DFT results

At the r²SCAN level, rutile GeO2 (P42/mnm) with Ta at 2.08% of the Ge positions and a dopant density of 7.5 × 10²⁰ /cm³ (neutral dopants in a periodic supercell, undoped r2SCAN lattice parameters) (remark: the same calculation in HSE06 missed its lab check; dopant states pin the Fermi level, so the carrier count is an estimate) shows a change in optical m* on switching on spin-orbit coupling for the pristine host in the rigid-band approximation (RBA) at the same n-type carrier density of 0.0 %.
According to r²SCAN, cubic SrTiO3 (Pm-3m) with La on 12.5% of the Sr sites (2.1×10²¹ cm⁻³) (periodic array of neutral dopants, at the undoped r2SCAN lattice) (remark: the same calculation in HSE06 missed its lab check; forms that distort the whole host were lower) has a change in optical m* on switching on spin-orbit coupling for the pristine host in the rigid-band approximation (RBA) at the same n-type carrier density of 0.0 %.
At the r²SCAN level, cubic SrTiO3 (Pm-3m) doped with Sb on 12.5% of the Ti sites (2.1×10²¹ cm⁻³) (neutral dopants in a periodic supercell, undoped r2SCAN lattice parameters) (remark: the same calculation in HSE06 missed its lab check; forms that distort the whole host were lower) shows a change in optical m* on switching on spin-orbit coupling for the pristine host in the rigid-band approximation (RBA) at the same n-type carrier density of 0.0 %.